Computed values

When orthorhombic TcTi4Si2B in Ima2, #46 is calculated with DFT (r2SCAN), the mass density is 5.33 g/cm³, the energy relative to the most stable decomposition products is 40 meV atom⁻¹, the energy of cohesion is 5.88 eV/atom and the density of states at the Fermi energy is 0.48 per eV per atom.